First-principles data

SevenNet-0 (machine-learned potential) predicts that a VTaN2(11-20) slab in P-6m2 (t_film = 5.7 Å) has an E_surf of 1.7 J m⁻².

PBE predicts that a MoTiGe2Si2(1 1 0) slab in F222 (t_film = 6.3 Å) has an E_surf of 1.9 J m⁻².